MACE-MPA-0 (machine-learned potential) predicts that Sc5GaN6 [P2/m] (remark: without LO-TO splitting) has a highest phonon wavenumber at q = 0 (without LO–TO splitting) of 640 cm⁻¹. PET-MAD-S 1.6 (machine-learned potential) gives InAl2GaAsP3 [Pm] (remark: without LO-TO splitting) a highest phonon wavenumber at q = 0 (without LO–TO splitting) of 421 cm⁻¹.